{"compound": "MgO", "space_group": "P42/mnm", "observed": "MgO (Fm-3m): band gap = 7.6 eV", "method": "GW (G0W0@r2SCAN)", "theoretical E_gap [eV]": 6.01}
{"compound": "monoclinic Ca5Te3SSe", "space_group": "Cm, no. 8", "method": "HSE06", "remark": "without LO-TO splitting", "highest phonon wavenumber at q = 0 (without LO–TO splitting) [cm⁻¹]": 226}
{"compound": "rhombohedral Sc2SbTe", "space_group": "R-3m, no. 166", "method": "SOGGA", "N(E) within ~0.2 eV of E_F [states/eV per atom]": 0.489, "⟨v_F⟩ [10⁵ m/s]": 5.211, "polarization-averaged intraband plasma energy [eV]": 4.356, "basal-plane Drude plasma energy ħω_p [eV]": 4.425, "bare c-axis plasma frequency ω_p,c [eV]": 4.215, "ρ_0λ averaged over transport directions [10⁻¹⁶ Ω m²]": 15.92}
{"compound": "orthorhombic Zn2Si", "space_group": "Immm, no. 71", "method": "r2SCAN", "theoretical E_gap [eV]": 0.00}
{"compound": "orthorhombic La2S2Se", "space_group": "Immm, no. 71", "method": "r2SCAN", "bulk elastic modulus [GPa]": 50}
{"compound": "tetragonal BaCo2Ge2", "space_group": "I4/mmm, no. 139", "method": "PBEsol", "N(E) within ~0.2 eV of E_F [states/eV per atom]": 0.394}
{"compound": "orthorhombic Cd2HgSTe2", "space_group": "Imm2, no. 44", "method": "r2SCAN", "density [g/cm³]": 6.190, "⟨d_NN⟩ [Å]": 2.711, "unit-cell edge length a [Å]": 4.506, "b [Å]": 4.508, "c-axis lattice parameter [Å]": 18.82, "Hg-site bond length averaged over the 4 nearest neighbours [Å]": 2.724}
{"compound": "Rb2PdHg2Cl8", "space_group": "C2/m", "system": "+2.25% shear strain between [010] and [001]", "method": "r2SCAN", "⟨d_NN⟩ [Å]": 2.488, "min. Rb–1NN distance [Å]": 3.364, "longest Rb bond length in the first coordination shell [Å]": 3.674}